the aqueous equilibrium [Bi(HSO4)(H2O)7]²⁺ ⇌ [Bi(SO4)(H2O)6]⁺ + H2O + H⁺, ligand, in any protonation state: sulfate by r2SCAN-D4/SMD//B3LYP-D4 with no outer waters and a literature proton hydration energy (remark: the same calculation in ωB97M-V/SMD missed its lab check; the method's mean absolute error on like measurements is 4.0 log units) -> pKa (25 °C) -5.2
N2OSi2, Si PKA, sinoite structure with axes ordered c < b < a, struck atom with 3 N and 1 O neighbours, 200-atom supercell at 0 K, kicked along [-0.32 1 -0.84], 36° from pointing at a bonded neighbour, on a path that misses the O atom 3.6 Å ahead by 1.0 Å, one trajectory after a 61.6 eV recoil by r2SCAN molecular dynamics -> distance between the recoiling atom and its original site 36.97 fs into the recoil 4.15 Å, distance between the recoiling atom and its original site 54.35 fs into the recoil 4.71 Å, distance between the recoiling atom and its original site 81.57 fs into the recoil 4.70 Å, distance between the recoiling atom and its original site 122.37 fs into the recoil 4.48 Å, distance between the recoiling atom and its original site 183.96 fs into the recoil 5.04 Å, distance between the recoiling atom and its original site 275.04 fs into the recoil 4.31 Å
cleavage of the Si–O bond by aqueous HF2⁻ in the Si(OH)2F-OSi(OH)3 cluster model of SiO2, 6 extra explicit H2O, [etchant] = 1 M, associative alternative to the lowest pathway found by LC-ωPBE-D3(BJ)/SMD//B3LYP-D4 (remark: this method missed its lab check) -> largest free energy barrier at 25 °C measured from the reactants or any preceding minimum 47.1 kJ/mol
monoclinic HfO2, Zr dopant on a Hf site adjacent to a S dopant on an O site, charge -1, spin 1/2, on the O site with 3 Hf at a mean 2.08 Å, about C1 symmetry, nucleus: Hf with 6 O at 2.04 to 2.34 Å and 1 S at 2.37 Å, 4.47 Å from the atom with the most spin by PBEsol on HSE06 geometries -> spin-up minus spin-down electron count in the atom's Voronoi cell 0.003 electrons
reaction Ni(tmeda)Cl2* → Ni(tmeda)Cl* + Cl* on Al/Ni-terminated NiAl(110) precovered with 6.1 Cl per nm², 1.64 nm² cell, tmeda: tetramethylethylenediamine by rev-vdW-DF2 (remark: this method missed its lab check on clean surfaces' barriers; the barrier may be too high, as the path starts above the reactants' lowest state; the layer rearranges into a higher form than its reference, and a lower one may exist; the search may have missed a lower arrangement of the layer; any barrier to entering the layer is left out; no saddle was found on the path) -> maximum energy along the proposed reaction path, relative to the gas-phase reactant -1.29 eV
a bilayer of GaSe-type In2SeTe (Se-In-In-Te from the bottom) with its upper layer shifted 1/6 of the cell's long diagonal from AbbA AccA stacking, sites lettered from the bottom, anions in capitals, AbbA BaaB is at 1/3 by r2SCAN+rVV10 (remark: not checked against measurements) -> stacking energy relative to AbbA BaaB 57.51 meV per unit cell, vertical separation between the closest atomic planes of neighboring layers 3.711 Å, electrostatic potential jump from the vacuum below to the vacuum above 555.6 mV
zincite (OZn), Te dopant on an O site, total magnetization (μB): 1 for q = +1, 0 for q = 0 by HSE06 (remark: such values missed their lab check) -> photoluminescence linewidth at 0 K for recombination of a conduction-band electron with the defect in charge state +1 0.37 eV
alpha-Al2O3 (R-3c), C on Al's site next to Si on Al's site, charge -1, spin 1/2, about C1 symmetry, nucleus: O with 1 Si at 1.63 Å and 2 Al at 1.84 to 1.85 Å, 2.48 Å from the atom with the most spin by r2SCAN on HSE06 geometries (remark: in a test radical the isotropic part was over 25% off the all-electron value) -> ¹⁷O A_iso -8.65 MHz, ¹⁷O anisotropic hfi parameter (A∥ − a)/2 -3.91 MHz
amorphous multicomponent oxide with In, Ga and Zn cations in a mole ratio of 2:1:3, Zn atom (bonded to 4 O; 3.38 Å from the defect) at interstitial H (charge -1; as a hydroxyl; nearest metals Ga at 2.3 Å, Zn at 2.6 Å, Ga at 2.6 Å, In at 2.8 Å and In at 2.8 Å) by r²SCAN (remark: not checked against measurements; a learned potential made the glass; metals trap two of the electrons, and in HSE06 such forms are almost never as stable as charge +1; includes a lasting rearrangement of the glass; without the cell's charged background, about 0.2 eV higher per unit of positive charge; with the core hole its sign may differ) -> Zn 1s binding energy shift in the initial-state approximation, relative to the Zn mean in the pristine film -0.13 eV, initial-state contribution to the Zn 1s binding energy shift, referenced to the same atom with no defect present 0.25 eV
HfO4Zr (P2_1), Li dopant on a Hf site, ordered phase of the alloy by DD-RSH-CAM (remark: a further charge may be stable) -> highest stable charge state 1 e, lowest charge state that is stable -3 e
InGaZnO4 quenched into the amorphous state at 270 K ps⁻¹, In atom (with a share of the trapped electrons; neighbours O at 2.14, 2.24, 2.25 and 2.29 Å; nearest metal Ga at 2.77 Å; 2.11 Å from the defect) at an O vacancy holding one H (charge -1; as H on metal; the missing O was bonded to 1 In, 1 Ga and 2 Zn; nearest metals Ga at 1.7 Å, Zn at 1.9 Å, In at 2.1 Å, Zn at 2.2 Å and Zn at 3.4 Å) by LAK ΔSCF on r2SCAN geometries (remark: not checked against measurements; a learned potential made the glass; metals trap two of the electrons, and in HSE06 such forms are almost never as stable as charge +1; without the cell's charged background, about 0.2 eV higher per unit of positive charge) -> In 3d chemical shift in binding energy, referenced to the average of all In sites in the defect-free film -0.04 eV
near-interfacial oxygen vacancy in the Al2O3/In0.5Ga0.5As(110) system, 1.8 Å into the amorphous Al2O3 from interface 2, the lower (110) face of In0.5Ga0.5As against Al2O3, at a site bonded to 3 Al by HSE06 (remark: one site in one model; shallow levels aren't counted) -> stable charge state q for EF anywhere in the In0.5Ga0.5As band gap 0.00 e
substitutional N on the O site in amorphous Ga-Zn-O (Ga:Zn = 1:5), at an O site with original Zn–O bond lengths of 1.85, 1.94, 2.02 and 2.44 Å by HSE06 (remark: a learned potential made the glass; not checked against measurements, and a related check on crystals missed; a single hole may be bound too weakly; one site in one model; includes a lasting rearrangement of the glass) -> Ec − ε(+/0) 0.69 eV, ε(+/0) − Ev 1.86 eV
AB-type Cu-on-Cu(111) thermal ALD (A = Cu(acac)2, B = N2O), doses: 10 Pa for 2 s then 100 Pa for 10 s, with 5 s purges, acac: acetylacetonate by a mean-field microkinetic model on r2SCAN+rVV10//rev-vdW-DF2 (worse than guessing on published processes) (remark: this model missed its lab check; the precursor already loosens a ligand as it lands; the model has no sink for the precursor's carbon, so any that stays limits growth; saturation is unsure, as dense layers rebuild the surface; unlimited, CVD-like growth from an endless supply of gas, with solid C favoured) -> net Cu loading per cycle at T = 400 °C 99 atoms/nm²
wurtzite AlN (P63mc), Ga on Al's site next to Zr on Al's site, charge 0, spin 1/2, about Cs symmetry, nucleus: Al with 4 N at 1.87 to 1.93 Å, 2.93 Å from the atom with the most spin, mean of 2 alike by DD-PBE0 on HSE06 geometries (remark: the isotropic part lacks core polarization) -> isotropic component of the aluminum-27 hyperfine interaction 4.51 MHz, ²⁷Al dipolar hyperfine coupling b (A∥ = a_iso + 2b) -0.64 MHz
S grain-boundary diffusion in the Σ = 11 (113)[1-10] symmetric tilt GB of FCC Au by RPBE (remark: the same calculation in r2SCAN missed its lab check) -> diffusion barrier of the S_AuV_Au pair along [1-10] 0.49 eV, diffusion barrier of the S_AuV_Au pair along [33-2] 0.57 eV, barrier to sulfur migration by an interstitial or interstitialcy mechanism along [1-10] 0.40 eV, barrier to sulfur migration by an interstitial or interstitialcy mechanism along [33-2] 0.47 eV
surface reaction (CH3)3CNH2_ads → CH3C(CH2)(CH3)NH2_ads + H_ads on Mo(110) with 5.3 × 10¹⁴ cm⁻² of preadsorbed I, supercell area of 1.12 nm² by harmonic transition-state theory on RPBE//rev-vdW-DF2 (remark: any barrier to entering the layer is left out; may be too fast, as any rise to the separated fragments isn't counted) -> log10 of the unblocked reaction probability per gas-surface encounter at 300 °C (no blocking by the layer) -22.5
perovskite SrTiO3 with 1 In for Ti and 1 Nb for Ti in 8 formula units, lowest arrangement found, stress-free, space group P1, pseudocubic axes a ≤ b ≤ c by LDA (remark: the same calculation in PBEsol on the r2SCAN+rVV10 structure missed its lab check) -> clamped-ion permittivity ε∞,a 5.66, ion-clamped dielectric constant along b 5.83, ε∞ (E ∥ c) 5.83
AlMo3 (Pm-3n), Ni dopant on an Al site, chemical-potential range limited by precipitation of the pure elements or by vacancies forming spontaneously, without other compounds as competing phases by RPBE on r2SCAN geometries (remark: not checked against measurements) -> dissolution energy of Ni from bulk Ni (Mo-rich) 0.16 eV, dissolution energy of Ni from bulk Ni (Al-rich) 1.09 eV
β-Si3N4(0001) slab covered with 6.0 Cl/nm² and 6.0 NH/nm², etch step (*N)2(*NH)SiCl + H2O(g) → (*N)2SiCl(OH)···*NH2 (H2O adding across the Si-N back bond (to *NH)), cell area 1.50 nm² by RPBE//r2SCAN+rVV10 (remark: not checked against measurements; other bonds change too; the product isn't quite the equation's) -> product energy minus the sum of the isolated reactant energies 0.65 eV
Al3Sc (Pm-3m), randomly placed interstitial B atoms, 2.9 per 100 lattice sites by r2SCAN on PBEsol geometries -> DOS at EF 0.30 states/(eV atom)
Sc on Hf's site in free-standing monolayer 1T-HfS2 by r2SCAN+rVV10 (remark: depends on the cell's size; such values missed their lab check) -> ε(+/0) − Ev -0.66 eV, Ec − ε(+/0) 2.28 eV, CTL (+1/0) w.r.t. vacuum -7.37 eV
monoclinic O2Zr (P2_1/c), H interstitial adjacent to an Al dopant on a Zr site, charge -1, spin 1/2, about C1 symmetry, nucleus: Al with 6 O at 1.88 to 2.10 Å, part of the defect, 4.25 Å from the atom with the most spin by HSE06 (remark: this charge is never the stable one; the isotropic part lacks core polarization) -> principal ²⁷Al hyperfine coupling of smallest magnitude 0.16 MHz, aluminum-27 A-tensor principal value ranked second by magnitude 0.23 MHz, largest-magnitude principal value of the ²⁷Al hyperfine tensor 0.58 MHz
reaction Al(N(CH3)2)(Me-amd)* → Al(N(CH3)2)* + Me-amd* on Al/Cu-terminated η2-CuAl(001) (axes b < c < a), Me-amd: N,N'-dimethylacetamidinate by r2SCAN+rVV10//rev-vdW-DF2 (remark: this method puts whole depositions too far uphill) -> energy change of the surface reaction, each species adsorbed on its own -0.25 eV